First-principles data

formula	space group	case	method	result	measured
ordered In0.5Ga0.5S	P3m1, no. 156	-	PET-MAD-S 1.6+D3(BJ) (machine-learned potential)	shear modulus (Hill average) 20.19 GPa; Young's modulus (Hill average) 51.05 GPa; elastic constant C11 95.53 GPa; elastic constant C12 32.64 GPa; elastic constant C13 13.04 GPa; elastic constant C33 45.35 GPa	-
delta′-Ti2N	I41/amd	(001) surface, 11.1 Å film	LDA	work function 3.7 eV	-
HfTi3N2	Amm2	C substituting for N (next to 1 Hf and 5 Ti), 1 in 8	r2SCAN	lattice constant a 3.101 Å; lattice constant b 7.017 Å; lattice constant c 7.266 Å; mean distance from the doped site to its 6 nearest neighbours 2.134 Å; change in volume per atom 0.739 %	-
thallium iodide	Cmcm, no. 63	atomically thin sheet, 1 layer	LDA	electron affinity 2.9 eV	TlI (Cmcm): electron affinity 3 eV (p-type)
ordered NbS1.5Te0.5	Pmn21, no. 31	neutral Nb vacancy defect (VNb) (5-fold site), 24-atom cell	vdW-DF-cx	density of states within about 0.4 eV of the Fermi level 0.479 states/eV per atom	-
ordered In0.5Al0.5As0.5Sb0.5(11-20) slab	R3m, no. 160	4.4 Å film	PBE	surface energy 0.4 J/m2	-
TaTi3	Fm-3m	-	PBE	density 7.734 g/cm³; mean distance to the nearest neighbour 2.829 Å; lattice constant a 6.532 Å; mean distance from Ta to its 8 nearest neighbours 2.829 Å; mean distance from Ti to its 8 nearest neighbours 2.829 Å	-
Ti3Ta2NbC6	P2/m	-	AM05	density of states within about 0.4 eV of the Fermi level 0.296 states/eV per atom	-